DFT results

When La5Pd2As (space group I4/mcm) is calculated with r2SCAN, the electric field gradient Vzz at As is -2.81 ×10²¹ V/m², the EFG asymmetry (As) is 0.00, the unsigned quadrupole coupling constant (QCC) of As is 21.1 MHz and the highest zero-field quadrupole resonance frequency of the As nuclei is 10.6 MHz.